crystal; case; functional; remark; final kinetic energy of the scattered Cl atom [eV]; percentage of initial kinetic energy retained by the reflected chlorine [%]; exit angle of the scattered Cl from the surface normal [°]; θ_scat of reflected Cl (measured from the incident direction) [°]
clean (110)-oriented tungsten surface; one impact of a neutral 25 eV Cl atom, at normal incidence, aiming point 0.1 Å from the highest W atom, line of incidence 0.10 Å from surface W and 1.48 Å from W at a depth of 2.1 Å, substrate at 0 K; r2SCAN molecular dynamics; "not checked against measurements; one trajectory, not a mean"; 12.42; 49.7; 13; 167
MoS2 in the monolayer limit; one impact of a neutral 5 eV Cl atom, incident along the normal, aimed at a point 0.1 Å from the highest Mo atom, on a line that passes 1.77 Å from S at the top and 1.80 Å from S at the top, slab at 0 K; r2SCAN molecular dynamics; "not checked against measurements; one trajectory, not a mean"; 1.41; 28.2; 33; 147